## (010) In2GaAlSb4 surface (space group Cm, #8), 9.1 Å film
PBE results
nearest-neighbor distance averaged over all atoms: 2.734 Å
distance between the top and bottom atomic planes of the slab: 7.558 Å
closest atom–atom distance: 2.670 Å

## IrCuAl2 (space group P63mc), (10-10) surface, 3.6 Å film
PBEsol results
nearest-neighbor distance averaged over all atoms: 2.417 Å
distance between the top and bottom atomic planes of the slab: 2.579 Å
closest atom–atom distance: 2.376 Å